NbCoAg (P63/mmc); MACE-MPA-0 (machine-learned potential); wavenumber of the lowest-lying optical phonon at the Brillouin zone centre (negative if imaginary) -37.56 cm^-1
ordered InSe0.5S0.5 (P3m1); rev-vdW-DF2; wavenumber of the lowest-lying optical phonon at the Brillouin zone centre (negative if imaginary) 25.36 cm^-1
Ti2Ni2GeSi (R3m); SevenNet-l3i5 (machine-learned potential); wavenumber of the lowest-lying optical phonon at the Brillouin zone centre (negative if imaginary) 73.43 cm^-1
SrTaP2O8 (C2/m), +2% biaxial strain in the (001) plane, other dimensions held; DFT-PBEsol; wavenumber of the lowest-lying optical phonon at the Brillouin zone centre (negative if imaginary) 40.19 cm^-1